crystal & symmetry & method & local magnetic moment on Pu [μB] \\
\hline
Rb2Zn3PuF12 & R-3m & r²SCAN & 3.63 \\